Calculated properties

| crystal | space group | method | N(EF) [per eV per atom] |
|---|---|---|---|
| tetragonal In7Ir2Y | I4/mmm, tetragonal | r²SCAN | 0.47 |
| tetragonal Au2Cu5Rh | I4/mmm, tetragonal | r²SCAN | 0.26 |
| orthorhombic RuZr2B6 | Pbam, orthorhombic | r²SCAN | 0.21 |
| orthorhombic ZnMg2Sc | Cmcm, orthorhombic | r²SCAN | 0.56 |
| LaNi4In6 | I-42m | r²SCAN | 0.32 |
| hexagonal GaAuNp | P63/mmc, hexagonal | r²SCAN | 0.72 |
| Rb4ScU3S8 | R-3m | r2SCAN+rVV10 | 0.18 |
| Ag8Zn2Sn | P2/m | r²SCAN | 0.27 |